compound; space group; system; functional; result
ordered SrRh2Sn1.5Ge0.5; P-4m2; -; r2SCAN meta-GGA; volume 21.4 Å³/atom
Gd5YN6; C2/m; 155Gd Mössbauer spectrum; r2SCAN meta-GGA; mean isomer shift against a source in SmPd3 0.42 mm/s
Hf2Ni; I4/mcm; -; r2SCAN meta-GGA; "interband ε2 (3 eV) 12; interband ε2 (5 eV) 6.4"
Pb9As4S15; R3m; -; r2SCAN+rVV10; "electron density of states mass 2.6 m_e; effective density of conduction states at 300 K 1.1e+20 per cm³; distance to the next conduction band 0.00 eV; hole mass 1.8 m_e; hole density of states mass 5.4 m_e; effective density of valence states at 300 K 3.1e+20 per cm³"
Zr2RhGe; Pmc21; -; r2SCAN meta-GGA; "elastic constant (C44) 51.9 GPa; elastic constant (C55) 91.8 GPa; elastic constant (C66) 76.3 GPa"
Au3 Mg4; R-3m; -; r2SCAN meta-GGA; bulk modulus 74 GPa
F3 I1 Pb2; Cmcm; -; r2SCAN meta-GGA; "hole density of states mass 3.7 m_e; effective density of valence states at 300 K 1.8e+20 per cm³; distance to the next valence band 0.00 eV"
NaAg2Cl4; Imma; -; r2SCAN+rVV10; "permittivity at 633 nm (ε1) 1.5; permittivity at 633 nm (ε2) 1.1"
B1 Si1 W4; P4/mcc; -; r2SCAN meta-GGA; "field gradient Vzz (W) 13.8 ×10²¹ V/m²; field gradient's asymmetry (W) 0.84; field gradient Vzz (Si) 3.15 ×10²¹ V/m²; field gradient's asymmetry (Si) 0.00; field gradient Vzz (B) 1.08 ×10²¹ V/m²; field gradient's asymmetry (B) 0.00"
C10H4Cl2N2S; P-1; -; r2SCAN+rVV10; "energy above hull 334 meV/atom; cohesive energy 5.27 eV/atom; density 1.81 g/cm³"
Au6 Hf2 Pd1; C2/m; -; r2SCAN meta-GGA; states at Fermi level with spin-orbit coupling 0.36 per eV per atom
Hf1 Ir2; I41/amd; 193Ir Mössbauer effect; r2SCAN meta-GGA; mean isomer shift against Ir metal 0.58 mm/s